Computed values

YOI (space group P4/nmm) was studied in r2SCAN+D4, where its smallest separation ΔE_min to the next band for near-edge hole states equals 0.00 eV, its lowest hole effective mass in any crystal direction equals 0.51 m_e, its mh* along the heaviest direction equals 3.67 m_e, its energy separation to the next band at the valence band maximum equals 0.25 eV and its mean in-plane effective mass of holes mh* equals 0.51 m_e.
YOBr (space group P4/nmm) was studied in r2SCAN+D4, where its smallest separation ΔE_min to the next band for near-edge hole states equals 0.05 eV, its lowest hole effective mass in any crystal direction equals 1.04 m_e, its mh* along the heaviest direction equals 2.34 m_e, its energy separation to the next band at the valence band maximum equals 0.11 eV and its mean in-plane effective mass of holes mh* equals 2.34 m_e.
Within r2SCAN+D4, ScOBr (space group P4/nmm) is found to have a smallest separation ΔE_min to the next band for near-edge hole states of 0.00 eV, a lowest hole effective mass in any crystal direction of 0.78 m_e, a mh* along the heaviest direction of 3.12 m_e, an energy separation to the next band at the valence band maximum of 0.30 eV and a mean in-plane effective mass of holes mh* of 0.78 m_e.